When Al on Ga's site next to Mn on Ga's site in wurtzite GaN (space group P63mc) (charge -1, spin 5/2, about C1 symmetry, nucleus: Al with 4 N at 1.85 to 1.91 Å, part of the defect, 3.18 Å from the atom with the most spin) is calculated with r2SCAN on HSE06 geometries, the ²⁷Al nuclear quadrupole coupling constant (NQCC) is -3.77 MHz and the N↑ − N↓ in the atom's Voronoi cell is 0.012 electrons.

When the complex formed by a Hf atom occupying an Al lattice site and a Ge atom occupying an Al lattice site (Hf_Al–Ge_Al) in α-Al₂O₃ (charge -1, spin 1/2, about C3 symmetry, nucleus: Al with 6 O at 1.85 to 1.98 Å, 4.73 Å from the atom with the most spin, mean of 3 alike) is calculated with DD-PBE0 on HSE06 geometries, the ²⁷Al nuclear quadrupole coupling constant (NQCC) is 2.34 MHz and the N↑ − N↓ in the atom's Voronoi cell is 0.001 electrons.

We ran r2SCAN on HSE06 geometries on the complex formed by interstitial N and a Sc atom occupying an Al lattice site (Nᵢ–Sc_Al) in w-AlN (charge +1, spin 1, about Cs symmetry, nucleus: Al with 4 N at 1.83 to 1.86 Å, 1.83 Å from the atom with the most spin) and found that its ²⁷Al nuclear quadrupole coupling constant (NQCC) is 10.8 MHz and its N↑ − N↓ in the atom's Voronoi cell is 0.029 electrons.